DFT results

compound, symmetry, system, functional, remark, result
Ga3Al4P3Sb4, Cm, "neutral Ga vacancy (next to 2 P and 2 Sb), 42-atom cell, from the pure elements", r2SCAN, doubtful: it includes the strain energy of another functional's geometry, E_f 2.7 eV
Ba2Mg6In intermetallic, C2/m, "(1 0 0) face, 5.3 Å film", HSE06, -, DOS near EF (about ±0.2 eV) 0.708 states/eV per atom